Formula; Space group; System; Theory; Remark; Result
Zr adatom on the Si/Zr-terminated (001) surface of CrB-type ZrSi; -; unreconstructed; DFT (r2SCAN); "not checked against measurements; its lowest form is Zr on Si's site plus Si adatom; uses lower magnetic states in which it wasn't relaxed; this ideal face wouldn't be stable in equilibrium"; "Vineyard attempt frequency (along [100]) 140 THz; magnitude of the saddle's imaginary frequency (along [100]) 2.7 THz"
organosilicate glass (SiCOH) with two methyl groups to three Si (modelled as Si27C18O45H54); -; reaction Si-O + HBr → Si-Br + H-O of one molecule with one Si-O bond, at one 1.63 Å bond picked for a low transition state, with the attacked Si bonded to 3 O and 1 C, and the leaving O to 2 Si at an angle of 140° to the bond; r²SCAN+rVV10; "barely checked against measurements; the glass is a bond-switching model; probably about 0.2 eV too low, to judge by coupled cluster on molecules"; "transition-state energy (relative to the free gas and the empty glass) 0.80 eV; activation barrier (from the molecule's lowest state beside the bond) 1.19 eV"
TeO2F⁻ formation by electron attachment to gas-phase TeO2F2 with loss of a neutral fluorine atom; -; -; ωB97M-V//ωB97X-D3(BJ); not checked against measurements; thermochemical threshold energy at 0 K -0.99 eV
SiMe3Cl adsorbed on hydroxylated monoclinic HfO2(-111), with 2.3 terminal OH, 2.3 bridging OH and 2.3 H2O per nm²; -; undissociated, 0.76 molecules/nm²; rev-vdW-DF2//r²SCAN+rVV10; not checked against measurements; adsorption energy (negative if bound) -0.55 eV
RuO(chd) adsorbed on Ru(10-11); -; chd: 1,3-cyclohexadiene; r²SCAN+rVV10//rev-vdW-DF2; the same calculation in rev-vdW-DF2 missed its lab check; formation energy (against Ru(s), CH4(g), H2O(g) and H2(g)) 4.83 eV
Mg-substituted Pbca ZrO2 (antipolar orthorhombic), Mg/(all cations) = 3.12%, compensating O vacancy site fraction = 1.56%; -; lattice-matched to the polar phase's (111) plane under +3% biaxial strain, own minimum-energy orientation, cation disorder from a single Zr31MgO63 SQS; r²SCAN+rVV10; -; "effective coordination number of Mg 5.6; mean bond length of Mg 2.161 Å; effective coordination number of Zr 6.6; mean bond length of Zr 2.164 Å; effective coordination number of O 3.4; mean bond length of O 2.164 Å"
InGaZnO4; P2/m; interstitial N, Ga and Zn ordered in rows, charge +2, spin 1/2, about Cs symmetry, nucleus: O with 1 N at 1.33 Å, 1 Ga at 2.09 Å and 2 In at 2.37 to 2.39 Å, 1.33 Å from the atom with the most spin; PBEsol on HSE06 geometries; -; "isotropic ¹⁷O hyperfine coupling a -8.43 MHz; axial ¹⁷O hyperfine coupling b (A∥ = a + 2b) -30.6 MHz; quadrupole coupling eQVzz/h of ¹⁷O -10.1 MHz; net spin on the atom (in its Voronoi cell) 0.174 electrons"
gaseous SiH3OO; -; name: silylperoxyl radical; r²SCAN-D4//ωB97X-D3(BJ); the ion is at best metastable; adiabatic ionization energy 9.37 eV
Al-terminated C2/m CuAl(001) with one adsorbed O atom per cell; -; cut with its top layer 0.22 Å above the next (Al) layer, termination variant 1, 146 Å² surface cell, cell with β = 125°; LAK + Boltzmann transport; "the same calculation in r2SCAN missed its lab check on pure metals; the bare face reconstructs in this cell; includes a change of the whole surface's reconstruction"; "diffuseness 1 - p of electron scattering (share of drift momentum lost, 0 if specular) 0.827; added resistivity times thickness per surface of a thick film (averaged over current directions) 19.43 μΩ cm nm; added resistivity times thickness per surface of a thick film (current along [010]) 12.79 μΩ cm nm; added resistivity times thickness per surface of a thick film (current along [100]) 26.04 μΩ cm nm; diffuse-scattering cross-section per defect 37.3 Å²; rise in resistivity times thickness over the clean surface's, scaled to one defect per nm² 8.75 μΩ cm nm"
β-Si3N4; -; P-for-N substitution (P_N), N site type: 3 × Si at mean 1.74 Å, spin polarization 1 μB at q = -1 and 0 μB at q = -2, metastable minimum used for q = -1; HISS; "one charge is never the lowest (negative U); such values missed their lab check"; "vertical emission energy if radiative (electron capture at charge -1) 1.11 eV; vertical photoionization energy (electron release from charge -2) 3.31 eV; vertical emission energy if radiative (hole capture at charge -2) 3.32 eV; vertical photoionization energy (hole release from charge -1) 5.51 eV"
amorphous TiO2 with 4.1 OH/nm²; -; "bis(ethylcyclopentadienyl)ruthenium adsorbed on a full inhibitor layer of pyridine (bound by pyridine + H* → C5H6N*; 1.4 per nm²), less one molecule per cell,, 1.46 nm² surface unit cell, gas-phase pressure of 10 Pa"; transition-state theory on rev-vdW-DF2//r²SCAN+rVV10; "not checked against measurements; one patch of a glass that a learned potential made; with estimated vibrations"; log10 of the equilibrium fractional coverage by the intact molecule, ignoring reactions (250 °C) -7.4
nitrogen-on-oxygen substitutional defect in amorphous indium-gallium-zinc oxide (In:Ga:Zn molar ratio of 1:3:2); -; charge -1, as a nitride ion, with N bonded to Ga at 1.86 Å, Zn at 1.90 Å, Zn at 2.11 Å, In at 2.14 Å; DFT (r2SCAN); a learned potential made the glass; "highest harmonic wavenumber of the defect's atoms, with the host held 688 cm-1; Bader charge of that N -1.53 e"
gaseous TaH2F2; -; name: difluorodihydridotantalum; ωB97M-V//ωB97X-D3(BJ); -; "Ta 5d share of the orbital emptied by vertical ionization 92 %; share of the orbital emptied by vertical ionization that lies outside the free atoms' occupied shells 4 %; root-mean-square radius of the orbital emptied by vertical ionization 1.3 Å"
gaseous Ru(PhEt)(C4H6); -; name: (butadiene)(ethylbenzene)ruthenium; ωB97M-V//ωB97X-D3(BJ); "not checked against measurements; the ion is at best metastable"; "adiabatic electron affinity -0.64 eV; anion vertical detachment energy 0.22 eV"
hexagonal MoP; P-6m2; unsupported 0.8-nm-thick nanosheet with (0001) faces, made, thickness 5 atomic layers, two Mo-terminated surfaces, plus an ordered top-side H adlayer, areal density 5.5 at./nm²; DFT (r2SCAN); magnetic here, unlike the bulk, perhaps spuriously; "height of H above the film's highest atom 0.72 Å; shortest distance from adsorbed H to Mo 2.02 Å"
AlN; P63mc; ordered Ga-for-Al substitution (1 per 8 Al sites), hexagonal wurtzite, P3m1-symmetric Al7GaN8 cell with no net charge, shear deformation in the (10-10)[-12-10] system, otherwise stress-free; DFT (r2SCAN); -; "volume change (at 1.4% shear strain) 0.0 %; volume change (at 3.5% shear strain) 0.0 %; volume change (at 7% shear strain) -0.1 %; volume change (at 10.5% shear strain) -0.3 %; volume change (at 14% shear strain) -0.7 %; volume change (at 17.5% shear strain) -1.2 %"
aqueous cleavage of the Ge-F bond of Ge(OH)3-F by H2O2 (keeping its O-O bond); -; 3 additional explicit water molecules, 1 M etchant, associative mechanism; LC-ωPBE-D3(BJ)/SMD//B3LYP-D4; this method missed its lab check; "Gibbs energy of the reactant complex relative to the separated reactants (25 °C) 20.9 kJ/mol; Gibbs energy of the first transition state relative to the separated reactants (Ge-O forms, 25 °C) 38.4 kJ/mol; Gibbs energy of the first intermediate relative to the separated reactants (adduct, 25 °C) 28.9 kJ/mol; Gibbs energy of the second intermediate relative to the separated reactants (adduct, 25 °C) 30.8 kJ/mol; Gibbs energy of the third transition state relative to the separated reactants (Ge-F breaks and 2 H transfers, 25 °C) 55.1 kJ/mol; Gibbs energy of the product complex relative to the separated reactants (25 °C) 39.6 kJ/mol"
H2O on GaAs(110) with every top Ga capped by one OH and every top As capped by one H; -; undissociated, 0.74 molecules/nm²; rev-vdW-DF2//r²SCAN+rVV10; "not checked against measurements; the surface is metastable, as it has a lower form; at best metastable, as a reacted form is lower in r2SCAN+rVV10"; adsorption energy (negative if bound) -0.66 eV
bare Ta(110) surface; -; ordered monolayer of the carboxylic acid C19H38O2 (R-COOH → RCOO* + ½ H2, R = octadecyl), molecular coverage 5.21 nm⁻², 2 per periodic cell; rev-vdW-DF2; "this kind of calculation missed its lab check; such tilts were far too large; a carboxylate has bent over, and binds through its carbon too"; mean tilt of the tails from the surface normal 27 degrees
extra Li in BPSG doped at 3 B and 2 P per 14 Si; -; Fermi energy at midgap; HSE06 on r²SCAN geometries; "not checked against measurements; the glass is a bond-switching model"; most stable charge state 1 e
Al-doped rutile TiO2 with 2 Al replacing Ti and 1 O vacancy per 16 formula units; -; lowest arrangement found, (101) film clamped to the lattice of IrO2, space group Cm, the ideal rutile cell's axes, single domain at 0 K and fixed strain; r²SCAN+rVV10 with PBEsol's Born charges and ε∞; "this method missed its lab check; the rutile cell can't hold a distortion that may lower it; a very soft mode makes the permittivity uncertain normal to the film; functionals give different space groups; for one orientation of the dopants; the cell is polar, so this may be a frozen ferroelectric's response; undoped rutile TiO2 comes out much too soft"; "lowest principal static permittivity 60.5; middle principal static permittivity 108; highest principal static permittivity 580"
monoclinic ZrO2; P21/c; Si–F defect pair (Si_Zr–F_O), charge state +1, at the O site coordinated by 3 Zr at 2.05–2.16 Å; DFT (r2SCAN); -; "Bader charge of O (one atom 3.8 Å from the defect's centre, the lower in value of 2 sorts there) -1.36 e; Bader charge of O (mean over 2 atoms 3.8 Å from the defect's centre, the higher in value of 2 sorts there) -1.30 e; Bader charge of Zr (one atom 3.9 Å from the defect's centre) 2.67 e; Bader charge of O (one atom 4.2 Å from the defect's centre) -1.35 e"
elementary step cyclo[CH(SiI3)CHCHCHCH]_ads → Cp_ads + SiI3_ads at the nickel/silicon-terminated NiSi(111) surface; -; -; RPBE//rev-vdW-DF2; -; "activation barrier from the adsorbed reactant 0.70 eV; energy of the transition state relative to the gas-phase reactant 0.18 eV"
stack of α-In2Se3-type Ga2Se3 (fourfold side down), α-In2Se3-type Ga2Se3 (fourfold side down) and α-In2Se3-type Ga2Se3 (fourfold side up) (bottom to top) in AbBcA BaAcB AcBbA stacking; -; stacking notation starts at the bottom, capitals mark anions; HSE06 on r²SCAN+rVV10 geometries; not checked against measurements; "mean electrostatic potential at layer 2's atoms minus layer 1's (from the bottom) -1253.1 mV; mean electrostatic potential at layer 3's atoms minus layer 2's (from the bottom) -4.3 mV"
reaction SeCl(SH)(g) + e⁻ → SeCl⁺(g) + SH⁻(g) + e⁻; -; -; CCSD(T)//ωB97X-D3(BJ); not checked against measurements; thermochemical threshold energy at 0 K 9.43 eV
Mo native oxide, modeled as a-MoO3 with 4.1 OH/nm²; -; "reaction Hacac → acac* + H* (by O-H scission; Hacac = acetylacetone (enol)), slab cell with a surface area of 1.46 nm²"; optB88-vdW//r²SCAN+rVV10; "r2SCAN+rVV10 missed its lab check on barriers; one patch of a glass that a learned potential made"; transition-state energy (relative to the separated reactants) -0.67 eV
gaseous SnCl3I; -; name: trichloroiodotin; binary-encounter-Bethe (BEB) theory on Hartree-Fock orbitals with an ωB97M-V threshold; not checked against measurements; "electron-impact ionization rate coefficient (Maxwellian electrons, kT = 2 eV) 4e-16 m³/s; electron-impact ionization rate coefficient (Maxwellian electrons, kT = 3 eV) 3.6e-15 m³/s; electron-impact ionization rate coefficient (Maxwellian electrons, kT = 5 eV) 2.4e-14 m³/s; electron-impact ionization rate coefficient (Maxwellian electrons, kT = 10 eV) 1.3e-13 m³/s"
aqueous cleavage of the Si-Si bond of SiH3-SiH3 (a cluster model of silicon) by water (helped by ethylenediamine); -; 3 additional explicit water molecules, 1 M etchant, associative mechanism; r²SCAN-D4/SMD//B3LYP-D4; "this method missed its lab check; the change with temperature is unreliable"; log10 of the Eyring rate per bond in s⁻¹ (80 °C, 1 mol/L of etchant) 1.4
gas-phase reaction Fe(acnac)3 → Fe(acnac)2 + acnac; -; acnac: 4-methylamino-3-penten-2-onato; a collision-limit estimate on ωB97M(2)//PBE0-D3(BJ); "not checked against measurements; the functionals disagree widely; far from the other functionals; a ground state's spin is unsure"; "log10 of an upper bound on the high-pressure rate constant in s⁻¹ (200 °C) -4.8; log10 of an upper bound on the high-pressure rate constant in s⁻¹ (300 °C) 0.2; log10 of an upper bound on the high-pressure rate constant in s⁻¹ (400 °C) 3.6"
LuOs2Si2; I4/mmm; -; PBEsol + Boltzmann transport; the same calculation in r2SCAN missed its lab check; "phonon-limited resistivity at 295 K (along a) 18.2 μΩ cm; phonon-limited resistivity at 295 K (along c) 14.5 μΩ cm; phonon-limited resistivity at 295 K (averaged over directions) 16.8 μΩ cm"
dissociation of gaseous W(CO)5(NH3) into W(CO)4(NH3) and CO; -; -; B2GP-PLYP-D3(BJ)//ωB97X-D3(BJ); not checked against measurements; bond dissociation energy at 0 K 1.88 eV
TiBr2; P-3m1; -; rev-vdW-DF2; "has imaginary modes; open d shells are described poorly without a U; only collinear orders in a small cell were searched"; "net magnetic moment per formula unit 0.20 μB; largest atomic moment 0.18 μB"